compound	symmetry	case	functional	remark	specific surface energy [J/m²]
intermetallic IrCo7Ni2	C2/m	(100) slab, 18.7 Å thin film	PET-OMat-S (machine-learned potential)	-	2.52
yttrium silver tin telluride (YAgSnTe3)	P21/m	(001) slab, 9.4 Å thin film	PBEsol	-	0.33
lanthanum manganese ruthenium phosphide (LaMnRuP2)	I-4m2	(100) slab, 6.0 Å thin film	PBEsol	doubtful	1.90
lanthanum platinum arsenide (LaPtAs)	I41md	(110) slab, 7.4 Å thin film	TM	doubtful: it includes the strain energy of another functional's geometry	1.19
intermetallic Sr2Cu3Al6	P-62m	(10-10) slab, 13.4 Å thin film	HSEsol+SOC	doubtful: it includes the strain energy of another functional's geometry	0.91
intermetallic Zn2Ga2Al3	C2/m	(100) slab, 11.4 Å thin film	BLYP	doubtful: it includes the strain energy of another functional's geometry	0.24
intermetallic Ba2Sr7	P-3m1	(10-10) slab, 11.6 Å thin film	WC	doubtful: it includes the strain energy of another functional's geometry	0.64
Ge2Bi2Se5	Cm	(010) slab, 11.5 Å thin film	PBEsol	-	0.22
niobium vanadium carbide (NbV2C2)	R-3m	(11-20) slab, 7.5 Å thin film	HSE06	doubtful: it includes the strain energy of another functional's geometry	3.16
intermetallic ScNbCo2	P4/mmm	(110) slab, 6.4 Å thin film	PBEsol	-	1.77
strontium magnesium arsenide (SrMg2As2)	P-3m1	(11-20) slab, 17.6 Å thin film	LDA	doubtful: it includes the strain energy of another functional's geometry	0.90
intermetallic RhPt3	I4/mmm	(100) slab, 3.9 Å thin film	MACE-MPA-0 (machine-learned potential)	-	1.99
intermetallic Y2Pd2Au	P4/mbm	(100) slab, 7.4 Å thin film	rMS-RPBEl	doubtful: it includes the strain energy of another functional's geometry	1.22
potassium gold sulfide (KAuS3)	C2/c	(001) slab, 6.9 Å thin film	PET-OMat-S (machine-learned potential)	-	0.04
ZrPtGe	Pnma	(001) surface, 7.7 Å film	r2SCAN	-	2.15
Ta2W2C3Si	C2/m	(010) slab, 4.6 Å thin film	HSE06	doubtful: it includes the strain energy of another functional's geometry	2.62